amorphous Ga2O3 (a-Ga2O3), O atom (bonded to 3 Ga; 2.96 Å from the defect) (the lower in coupling of 2 such) at an O vacancy (charge 0; the missing O was bonded to 3 Ga; nearest metals Ga at 1.3 Å, Ga at 1.7 Å, Ga at 3.0 Å, Ga at 3.2 Å and Ga at 3.3 Å) | LAK on r²SCAN geometries (remark: such values missed their lab check; a learned potential made the glass; includes a lasting rearrangement of the glass) | quadrupole coupling C_Q of ¹⁷O 4.69 MHz
Si(110) covered by a monolayer of hydrogen (one atom bound to each uppermost Si), reaction Si-H* + SiH4 → Si-SiH3* + H2, slab cell with a surface area of 1.25 nm² | r²SCAN+rVV10 (remark: this method missed its lab check on barriers; a lower path may exist) | activation barrier (from the adsorbed state) 2.56 eV | transition-state energy (relative to the separated reactants) 2.41 eV
m-HfO2, V_O, at the O site with 3 Hf neighbors (average distance 2.08 Å), spin moment 1 μB in the +1 charge state and 0 μB in the 0 charge state, with the 0 charge state in a metastable structure | hybrid DFT (HSE06) (remark: such values missed their lab check) | emission width at 0 K (electron capture at charge +1) 0.46 eV
gas-phase reaction AlH3(N(CH3)3) → AlH3 + N(CH3)3 | RPBE//PBE0-D3(BJ) (remark: the same calculation in ωB97M-V missed its lab check) | reaction enthalpy at 298 K 93.8 kJ/mol
the gas-phase dissociation V(SH)3⁻ → V(SH)2⁻ + SH | ωB97M-V//ωB97X-D3(BJ) (remark: not checked against measurements) | dissociation energy at 0 K 3.73 eV
tetragonal (P42/nmc) phase of HfO2 doped with Y on 12.5% of cation sites, with 3.12% of the O sites vacant for charge compensation, film constrained in plane to the (001) net of the polar phase, biaxially strained by 0%, own lowest-energy orientation, alloy modeled by one Hf28Y4O62 SQS | DFT (LDA) (remark: not checked against measurements; the tetragonal cell is distorted, and is tetragonal only on average) | shortest edge of the pseudocubic cell 5.016 Å | middle edge of the pseudocubic cell 5.042 Å | longest edge of the pseudocubic cell 5.188 Å
adsorbed CH3CH2CH2 on Pt(111) | optB88-vdW//rev-vdW-DF2 (remark: the same calculation in rev-vdW-DF2 missed its lab check) | formation energy (against CH4(g) and H2(g)) 1.19 eV
the gas-phase dissociative ionization e⁻ + AlMe(vinyl) → AlMe + C2H3⁺ + 2 e⁻ | r²SCAN-D4//ωB97X-D3(BJ) (remark: not checked against measurements) | thermochemical threshold energy at 0 K 11.10 eV
amorphous Ru50Ta50 with one Ta atom replaced by V, avg. over sites | DFT (r2SCAN) (remark: not checked against measurements; a learned potential made the glass; only 2 sites gave a value) | substitution energy (against bulk V and bulk Ta) 0.28 eV
pristine anatase TiO2(101), top Ti atom (originally bonded to 5 O) carrying 1 hfac (the surface has 1 H on its O atoms), A = 1.55 nm² per surface cell | r²SCAN+rVV10 | Bader charge of the Ti atom 2.39 e | total Bader charge of the ligands -0.72 e | outward displacement of the Ti atom 0.11 Å | length of the Ti atom's shortest bond to the surface 1.88 Å | number of the Ti atom's remaining bonds to the surface 5
Al2Lu (Fd-3m), migration of a lattice Al atom into a neighboring V_Al site, jump vector (0.25, 0, 0.25) in fractional coordinates, jump length 2.72 Å | LAK + a wind-force scattering model (remark: the same calculation in r2SCAN missed its lab check; its sign is often wrong in transition metals) | electron-wind coefficient K, the wind's effective charge times the resistivity (negative if pushed along the electron flow) (current along the jump) -207 μΩ cm
Li2CuSn (F-43m), relaxed using the r2SCAN functional | LAK + Boltzmann transport with a constant relaxation time (remark: the same calculation in r2SCAN missed its lab check on Hall coefficients for a constant mean free path) | ordinary weak-field Hall coefficient at 295 K (negative if electron-like) 1.79 ×10⁻¹⁰ m³/C
reaction Ti(HI)N* → TiN* + HI* on N/Ti-terminated TiN(100) | r²SCAN+rVV10//rev-vdW-DF2 (remark: the same calculation in rev-vdW-DF2 missed its lab check; the top lies below the separated reactants or products) | activation barrier from the adsorbed reactant 0.38 eV
the gas-phase oxidative addition Cu(hfac) + SiH4 → CuH(SiH3)(hfac), hfac: hexafluoroacetylacetonate | r²SCAN-D4//ωB97X-D3(BJ) (remark: the same calculation in ωB97M-V missed its lab check on transition metals' reaction enthalpies; a species has a lower, rearranged form; a species is a high-lying triplet, not what would really form) | reaction enthalpy at 298 K 136.6 kJ/mol
HCl + In(OH)2(AsH2)(H2O) → AsH3 + InCl(OH)2(H2O) (in water), 1 M in pure H2O, no dissociation, no explicit solvent waters | r²SCAN-D4/SMD//B3LYP-D4 (remark: checked against only a few measurements) | Gibbs energy of reaction at 25 °C -47.9 kJ/mol
a-InGaZnO (In:Ga:Zn = 5:1:6), O atom (bonded to 1 In and 3 Zn; 3.89 Å from the defect) at an O vacancy (charge +2; the missing O was bonded to 1 In, 1 Ga and 2 Zn; nearest metals In at 2.2 Å, Zn at 2.6 Å, Zn at 2.8 Å, Ga at 2.9 Å and Zn at 3.0 Å) | DFT (r2SCAN) (remark: not checked against measurements; a learned potential made the glass; the structure isn't a minimum in HSE06; without the cell's charged background, about 0.2 eV higher per unit of positive charge; with the core hole its sign may differ) | initial-state O 1s binding-energy shift (relative to its element's mean in the defect-free film) 0.23 eV | initial-state O 1s binding-energy shift (relative to the same atom without the defect) -0.20 eV
zincblende Ge0.5Si0.5 (F-43m), Ta_Ge, ordered configuration, -1 charge state, 2 unpaired spins, carrier scattering excluded | HSE06 (partly with r²SCAN force constants) + T-matrix and Boltzmann transport (remark: the same calculation in r2SCAN missed its lab check on dopants that give free carriers; leaves out scattering by the defect's spin or reorientation; from a small supercell, whose images affect the defect strongly; the real, disordered material conducts heat much less well) | threshold defect concentration (lowering the lattice thermal conductivity at 300 K by 10%) 1.1e+18 cm⁻³ | threshold defect concentration (lowering the lattice thermal conductivity at 300 K by 50%) 2.5e+19 cm⁻³
amorphous Al2O3 sandwiched between TiN(001) electrodes, Al atom (bonded to 4 O at 1.79 to 1.82 Å; 2.7 Å into the amorphous Al2O3 from the electrode's outer plane) in a stack | PBEsol ΔSCF on r²SCAN geometries (remark: atoms' shifts narrowly missed their lab check; one small model of the interface; the stack has a lower, rebuilt form; the shift's zero is unsure by a few tenths of an eV; the frozen core made Al's shifts 12% off in test molecules) | core-level Al 2p binding-energy shift (relative to the mean line 3 to 5.5 Å from the metal in the amorphous Al2O3) 0.01 eV | initial-state part of the Al 2p shift (relative to the mean line 3 to 5.5 Å from the metal in the amorphous Al2O3) 0.18 eV | final-state (screening) part of the Al 2p shift (relative to the mean line 3 to 5.5 Å from the metal in the amorphous Al2O3) -0.17 eV
a-InGaZnO (In:Ga:Zn = 2:2:1), O atom (bonded to 2 In, 1 Ga and 1 Zn at 1.94 to 2.24 Å) (the 2nd highest in coupling of 3 such), quenched, defect-free, sample ID 1 | r²SCAN with semicore states (remark: such values missed their lab check; a learned potential made the glass) | quadrupole coupling C_Q of ¹⁷O 1.83 MHz
InGaZnO4 (P2/m), Hf on In's site next to a vacancy of Zn, Ga and Zn ordered in rows, charge 0, spin 1/2, on the In site with 6 O at a mean 2.19 Å, about C1 symmetry, nucleus: Ga with 5 O at 1.87 to 2.18 Å, 1.89 Å from the atom with the most spin | DD-PBE0 on HSE06 geometries (remark: this charge is never the stable one) | quadrupole coupling eQVzz/h of ⁶⁹Ga -10.3 MHz | net spin on the atom (in its Voronoi cell) -0.009 electrons
orthorhombic Hf0.5Zr0.5O2(100) on amorphous SiO2, Hf atom (bonded to 6 O at 2.05 to 2.10 Å; 2.3 Å from the defect's centre; 4.2 Å into the orthorhombic Hf0.5Zr0.5O2 from the interface) at an O vacancy (charge +2; 3.0 Å into the orthorhombic Hf0.5Zr0.5O2 from the interface) in a stack | hybrid DFT (HSE06) (remark: one small model of the interface; the alloy is an ordered stand-in) | intrinsic-atomic-orbital (IAO) charge of Hf (ground state) 1.51 e
HfSiO4 (I41/amd), La on Hf's site, charge -1, atom: O with 1 Si at 1.60 Å, 1 Hf at 2.14 Å and 1 La at 2.31 Å, 2.3 Å from the defect | DFT (r2SCAN) | Bader charge of O (ground state) -1.49 e | change in the Bader charge of O (from the perfect crystal) -0.01 e
electron-attachment-induced fragmentation of vapor-phase WCl5 into WCl4⁻ and neutral Cl | CCSD(T)//ωB97X-D3(BJ) (remark: not checked against measurements; a large triples correction) | thermochemical threshold energy at 0 K 0.47 eV
wurtzite ZnO co-doped with Na (4.17% of cation sites) and Al (4.17% of cation sites), fully relaxed, single Zn44Na2Al2O48 SQS, single domain | DFT (LDA) (remark: the same calculation in r2SCAN+rVV10 missed its lab check) | piezoelectric constant d33 11.8 pm/V | piezoelectric constant d31 -5.9 pm/V | piezoelectric constant d15 -13.6 pm/V | piezoelectric constant d33,f of a clamped film (along c) 5.68 pm/V